Computed values

At the B3LYP-D4/C-PCM level, the second intermediate in the aqueous cleavage of the Si-Si bond of SiF3-SiH2CH3 (a cluster model of carbon-doped silicon) by F⁻ (3 further explicit waters, etchant at 1 mol/L, associative path; at this point: adduct) shows a silicon–silicon separation along the bond to the leaving group of 2.373 Å, a new-bond length d(Si–O) of 2.049 Å and an angle θ between the newly formed bond and the bond to the leaving group (LG) of 90 degrees.
At the r²SCAN level, an In atom (bonded to 4 O; 3.21 Å from the defect) at an O vacancy (charge 0; the missing O was bonded to 2 In and 1 Ga; nearest metals In at 1.6 Å, Ga at 1.6 Å, In at 2.3 Å, In at 3.2 Å and Ga at 3.5 Å) in a-In-Ga-O (cation ratio In:Ga = 3:1) (remark: such values missed their lab check, which had only other elements; a learned potential made the glass) shows a ¹¹⁵In quadrupolar coupling constant C_Q of -209 MHz and an electric-field-gradient (EFG) asymmetry η of 0.73.
At the ωB97X-D3(BJ) level, the reactant complex of the gas-phase ligand exchange Ni(acac)2 + SiH(CH3)3 → NiH(acac) + Si(CH3)3(OC(CH3)(CHC(CH3)(O))) (triplet; acac: acetylacetonate) shows a scissile Ni–O bond distance of 1.96 Å, a Mayer bond order for the nickel–oxygen bond that undergoes cleavage in the reaction of 0.96, a scissile Si–H bond distance of 1.51 Å, a Mayer bond order for the silicon–hydrogen bond that undergoes cleavage in the reaction of 0.75, a d(Ni–H) for the bond formed by the reaction of 1.89 Å and a Ni-H Mayer bond order (bond formed by the reaction) of 0.21.
According to r²SCAN, Ge on Y's site next to N on O's site in cubic Y2O3 [Ia-3] (in its lowest form at each charge) (remark: not checked against measurements) has a transition level ε(1+/0) measured from the VBM of 1.39 eV, a pressure coefficient of the (+1/0) transition level relative to the valence band maximum of -6 meV/GPa and a d[EC − ε(+1/0)]/dP of 33 meV/GPa.
At the r2SCAN+rVV10 on rev-vdW-DF2 geometries level, an ordered monolayer of the amine C18H39N (R-NH2 → RNH2*, R = octadecyl) on Pt(111) (clean surface) (3.75 molecules per nm², 1 per cell) (remark: this kind of calculation missed its lab check; such changes were mostly too negative) shows a Φ_coated − Φ_uncoated of -3.20 eV.
At the r²SCAN level, a Ga atom (bonded to 4 O at 1.82 to 1.87 Å) (the higher in coupling of 2 such) in amorphous phase of In-Ga-Zn-O with 1:2:1 cation stoichiometry (defect-free, quenched sample 7) (remark: such values missed their lab check; a learned potential made the glass) shows a ⁷¹Ga NMR quadrupolar coupling parameter C_Q of 10.6 MHz and an electric-field-gradient (EFG) asymmetry η of 0.53.
According to r²SCAN, the nearest metal to an H on metal at interstitial H (charge -1) in a-In-Zn-O (cation ratio In:Zn = 5:1) (remark: such values missed their lab check; a learned potential made the glass; some sites include a lasting rearrangement of the glass; most sites probably have a lower form) has a site-averaged magnitude of the ⁶⁷Zn NMR quadrupolar coupling C_Q (5 such Zn sites) of 16.2 MHz, a ⁶⁷Zn NMR quadrupolar coupling magnitude abs(C_Q), lowest of 5 Zn sites of 12.0 MHz, a ⁶⁷Zn C_Q magnitude (max of 5 Zn sites) of 19.7 MHz and a ⁶⁷Zn NQCC (C_Q) magnitude scatter (1σ, N = 5 Zn sites) of 3.3 MHz.
According to HISS, a pair made of interstitial H and a Cl-for-C substitution in 4H-carborundum (on the hexagonal site of C, net spin 0 μB at charge 0 and 1 μB at charge -1) (remark: a lower electronic state was found; depends on the cell's size; such values missed their lab check) has a FWHM at 0 K of the luminescence from hole capture by a centre of charge -1 of 0.44 eV.
At the PBEsol ΔSCF on HSE06 geometries level, an added C atom (bonded to 1 C at 1.37 Å and 2 Si at 1.77 to 1.79 Å; 6.8 Å into the 4H-SiC from the interface at the Si face (0001) of 4H-SiC) at interstitial C (charge 0; spin moment 2 μB; 6.8 Å into the 4H-SiC from the interface at the Si face (0001) of 4H-SiC) in a stack of SiO2 on the polar faces of 4H-SiC (remark: atoms' shifts narrowly missed their lab check; one small model of the interface) shows a ΔE_init(C 1s) relative to the mean binding energy inside defect-free 4H-SiC of -0.40 eV and a core-hole relaxation contribution to the C 1s chemical shift vs. the defect-free 4H-SiC interior average of -0.07 eV.
According to harmonic transition-state theory on RPBE//rev-vdW-DF2, the reaction Ru(PhEt)(chd)* → Ru(chd)* + PhEt* on Ru(0001) precovered with 7.5 O per nm² (1.59 nm² cell, PhEt: ethylbenzene, chd: 1,3-cyclohexadiene) (remark: may be too fast, as any rise to the separated fragments isn't counted; the reactant is unbound in this method, so this means little) has a log₁₀ of the forward rate constant kf (s⁻¹) at 200 °C of 9.5, a log₁₀ of the forward rate constant kf (s⁻¹) at 300 °C of 10.4 and a log₁₀ of the forward rate constant kf (s⁻¹) at 400 °C of 11.0.
According to HISS, a substitutional fluorine impurity (F_O) in amorphous In-Ga-Zn-O of composition In:Ga:Zn = 10:1:1 (at an O site originally bonded to Zn at 2.03 Å, In at 2.13 Å, In at 2.16 Å, In at 2.37 Å, Fermi level at the conduction band minimum, against ½F2 and ½O2) (remark: a learned potential made the glass; not checked against measurements; one site in one model; includes a lasting rearrangement of the glass) has a formation energy at charge +1 of -1.13 eV.
According to r²SCAN, an O atom (bonded to 4 In; 3.06 Å from the defect) at an O vacancy holding two H (charge +2; as one H on metal and a hydroxyl; the missing O was bonded to 3 In; nearest metals In at 2.2 Å, In at 2.3 Å, In at 2.4 Å, In at 3.2 Å and In at 3.2 Å) in amorphous In2O3 (remark: not checked against measurements; a learned potential made the glass; without the cell's charged background, about 0.2 eV higher per unit of positive charge; with the core hole its sign may differ) has an O 1s BE shift (initial state only) vs. mean O BE of the defect-free film of 0.60 eV and an initial-state ΔBE(O 1s) vs. the same atom without the defect of 0.39 eV.